Calculated properties

Compound & Symmetry & Method & Result \\
\hline
thallium bismuth oxide (TlBiO2) & No. 82 & HSE06 & calculated minimum direct band gap 2.84 eV \\
strontium magnesium arsenide (SrMg2As2) & No. 139 & r2SCAN & crystallographic density Dx 3.89 g/cm3; E_hull (compound itself excluded from the hull) 136 meV atom⁻¹; cohesive energy 3.22 eV/atom \\
Hf-Cu-Au-In compound Hf3CuAu2In3 & No. 115 & r2SCAN & ωp,min over all directions 0.22 eV; largest principal plasma frequency 0.26 eV; RMS Fermi velocity vF,rms 1.82 10⁵ m/s; majority-minus-minority spin polarisation of the current 0.0 % \\
CuCrSnSe4 & Imma & r2SCAN & total magnetic moment per atom 0.00 μB/atom \\